{"formula": "Fm-3m GeTe(100) on I41/amd TbPO4(110)", "xc": "r²SCAN+rVV10 with HSE06 band edges", "remark": "4f levels left out", "valence band offset E_v(GeTe) − E_v(TbPO4) [eV]": 4.42, "conduction band offset E_c(GeTe) − E_c(TbPO4) [eV]": -3.21}
{"formula": "P-421m AgYTe2(100) on I-4 BAsO4(100)", "xc": "r²SCAN+rVV10 with HSE06 band edges", "valence band offset E_v(AgYTe2) − E_v(BAsO4) [eV]": 5.05, "conduction band offset E_c(AgYTe2) − E_c(BAsO4) [eV]": -0.256}
{"formula": "I4/mmm K2HgO2(001) on F-43m GaAs(110)", "xc": "r²SCAN+rVV10 with HSE06 band edges", "valence band offset E_v(K2HgO2) − E_v(GaAs) [eV]": 0.475, "conduction band offset E_c(K2HgO2) − E_c(GaAs) [eV]": 2.46}
{"formula": "orthorhombic RuP2(010)/hexagonal BN(0001) interface", "xc": "r²SCAN+rVV10 with HSE06 band edges", "valence band offset E_v(RuP2) − E_v(BN) [eV]": 0.733, "conduction band offset E_c(RuP2) − E_c(BN) [eV]": -3.74}
{"formula": "cubic ZrO2(110)/cubic TiCoSb(110) interface", "xc": "r²SCAN+rVV10 with HSE06 band edges", "valence band offset E_v(ZrO2) − E_v(TiCoSb) [eV]": -3.27, "conduction band offset E_c(ZrO2) − E_c(TiCoSb) [eV]": 0.322}
{"formula": "cubic KNiF3(110)/cubic GaAs(110) interface, fit 2", "xc": "r²SCAN+rVV10 with HSE06 band edges", "valence band offset E_v(KNiF3) − E_v(GaAs) [eV]": -4.24, "conduction band offset E_c(KNiF3) − E_c(GaAs) [eV]": 0.697}
{"formula": "rhombohedral B6As(10-11)/cubic NbRuSb(110) interface", "xc": "r²SCAN+rVV10 with HSE06 band edges", "valence band offset E_v(B6As) − E_v(NbRuSb) [eV]": -1.13, "conduction band offset E_c(B6As) − E_c(NbRuSb) [eV]": 1.27}
{"formula": "cubic SrF2(110)/cubic Ge(110) interface, fit 2", "xc": "r²SCAN+rVV10 with HSE06 band edges", "valence band offset E_v(SrF2) − E_v(Ge) [eV]": -6.90, "conduction band offset E_c(SrF2) − E_c(Ge) [eV]": 1.50}
{"formula": "tetragonal Na4OI2(001)/trigonal Si3N4(10-10) interface", "xc": "r²SCAN+rVV10 with HSE06 band edges", "valence band offset E_v(Na4OI2) − E_v(Si3N4) [eV]": 0.698, "conduction band offset E_c(Na4OI2) − E_c(Si3N4) [eV]": -1.72}
{"formula": "cubic Mg2Sn(110)/tetragonal CuInS2(110) interface", "xc": "r²SCAN+rVV10 with HSE06 band edges", "valence band offset E_v(Mg2Sn) − E_v(CuInS2) [eV]": 0.956, "conduction band offset E_c(Mg2Sn) − E_c(CuInS2) [eV]": -0.191}
{"formula": "orthorhombic CaZrO3(001)/cubic BaSnO3(110) interface, fit 2", "xc": "r²SCAN+rVV10 with HSE06 band edges", "valence band offset E_v(CaZrO3) − E_v(BaSnO3) [eV]": 0.150, "conduction band offset E_c(CaZrO3) − E_c(BaSnO3) [eV]": 3.20}
{"formula": "tetragonal ZrO2(101)/orthorhombic Cu2MgSiS4(010) interface", "xc": "r²SCAN+rVV10 with HSE06 band edges", "valence band offset E_v(ZrO2) − E_v(Cu2MgSiS4) [eV]": -2.93, "conduction band offset E_c(ZrO2) − E_c(Cu2MgSiS4) [eV]": -0.342}
{"formula": "trigonal SnSe2(0001)/cubic Ge(111) interface", "xc": "r²SCAN+rVV10 with HSE06 band edges", "valence band offset E_v(SnSe2) − E_v(Ge) [eV]": -0.628, "conduction band offset E_c(SnSe2) − E_c(Ge) [eV]": -0.0299}
{"formula": "R-3 ScCl3(0001) on P63mc ZnO(0001)B, fit 2", "xc": "r²SCAN+rVV10 with HSE06 band edges", "valence band offset E_v(ScCl3) − E_v(ZnO) [eV]": -3.17, "conduction band offset E_c(ScCl3) − E_c(ZnO) [eV]": -0.540}
{"formula": "cubic SrTiO3(100)/orthorhombic Au2O3(010) interface, fit 3", "xc": "r²SCAN+rVV10 with HSE06 band edges", "valence band offset E_v(SrTiO3) − E_v(Au2O3) [eV]": -0.321, "conduction band offset E_c(SrTiO3) − E_c(Au2O3) [eV]": 0.514}
{"formula": "tetragonal InGaAs2(100) [zincblende (110)]/rhombohedral RbHoSe2(10-14) interface", "xc": "r²SCAN+rVV10 with HSE06 band edges", "remark": "4f levels left out", "valence band offset E_v(InGaAs2) − E_v(RbHoSe2) [eV]": 0.768, "conduction band offset E_c(InGaAs2) − E_c(RbHoSe2) [eV]": -1.24}
{"formula": "trigonal Te(10-10)/tetragonal K2HgO2(001) interface, fit 2", "xc": "r²SCAN+rVV10 with HSE06 band edges", "valence band offset E_v(Te) − E_v(K2HgO2) [eV]": 0.359, "conduction band offset E_c(Te) − E_c(K2HgO2) [eV]": -2.52}
{"formula": "cubic AlAs(110)/orthorhombic Ca3SiO(100) interface", "xc": "r²SCAN+rVV10 with HSE06 band edges", "valence band offset E_v(AlAs) − E_v(Ca3SiO) [eV]": -1.07, "conduction band offset E_c(AlAs) − E_c(Ca3SiO) [eV]": 0.355}
{"formula": "tetragonal AgYTe2(100)/cubic Si(100) interface", "xc": "r²SCAN+rVV10 with HSE06 band edges", "valence band offset E_v(AgYTe2) − E_v(Si) [eV]": -0.130, "conduction band offset E_c(AgYTe2) − E_c(Si) [eV]": 0.191}
{"formula": "orthorhombic Bi2MoO6(110)/TiO2(100) [P42/mnm] interface", "xc": "r²SCAN+rVV10 with HSE06 band edges", "valence band offset E_v(Bi2MoO6) − E_v(TiO2) [eV]": 0.163, "conduction band offset E_c(Bi2MoO6) − E_c(TiO2) [eV]": -0.167}
{"formula": "cubic Na2Te(110)/tetragonal CuInSe2(110) interface, fit 2", "xc": "r²SCAN+rVV10 with HSE06 band edges", "valence band offset E_v(Na2Te) − E_v(CuInSe2) [eV]": -0.568, "conduction band offset E_c(Na2Te) − E_c(CuInSe2) [eV]": 1.41}
{"formula": "tetragonal GeO2(110)/cubic CrN(100) interface", "xc": "r²SCAN+rVV10 with HSE06 band edges", "valence band offset E_v(GeO2) − E_v(CrN) [eV]": -2.72, "conduction band offset E_c(GeO2) − E_c(CrN) [eV]": -0.584}
{"formula": "rhombohedral AgScO2(0001)/orthorhombic PdF4(110) interface", "xc": "r²SCAN+rVV10 with HSE06 band edges", "valence band offset E_v(AgScO2) − E_v(PdF4) [eV]": 1.61, "conduction band offset E_c(AgScO2) − E_c(PdF4) [eV]": 2.18}
{"formula": "TiO2(112) [I41/amd]/rhombohedral Al6Ge5(10-11) interface, fit 2", "xc": "r²SCAN+rVV10 with HSE06 band edges", "valence band offset E_v(TiO2) − E_v(Al6Ge5) [eV]": -3.05, "conduction band offset E_c(TiO2) − E_c(Al6Ge5) [eV]": -0.263}